DFT results

K₂O₆TiW [Amm2], N on the O site (N_{O}) (next to 1 W), substituted fraction x = 1/18 by DFT-r2SCAN (remark: doubtful) => electronic DOS in a window of about ±0.4 eV centered on the Fermi energy 0.146 states/eV per atom